Computed values

formula  symmetry  case  method  strain normal to the (001) plane [%]
Cu2MnGeS4  I-42m  -1% biaxial strain in the (001) plane  r²SCAN  1.293
Pt2Pd8MgInGe2  I4/mmm  +1.2% biaxial strain in the (001) plane  r²SCAN  -1.571
Mn2LaBaS5  P4/mmm  biaxial ε_∥ = -0.75%, (001) plane  PBEsol  0.496
Co2RhMgC  P4/mmm  biaxial ε_∥ = +1.5%, (001) plane  PBEsol  -0.697
Fe4TiSi3  P4/mmm  +1% biaxial strain in the (001) plane  r²SCAN  -0.541
PtNi2Ti  P4/mmm  biaxial ε_∥ = -1.5%, (001) plane  r²SCAN  1.483
Sn2RhNiLa  P4/nmm  biaxial ε_∥ = -1.5%, (001) plane  r²SCAN  1.638
ordered In0.2Al0.8As0.8Sb0.2  I-4m2  biaxial ε_∥ = +1.6%, (001) plane  HSE06  -1.599
Mg2K3F7  I4/mmm  biaxial ε_∥ = -3%, (001) plane  r²SCAN  1.874
AgZrSc4  P4/mmm  biaxial ε_∥ = +2.4%, (001) plane  r²SCAN  -2.863
Zr5S4  I4/m  biaxial ε_∥ = +1.5%, (001) plane  r²SCAN  -1.270
GeSe2  I-42d  +1.6% biaxial strain in the (001) plane  HSE06  -1.603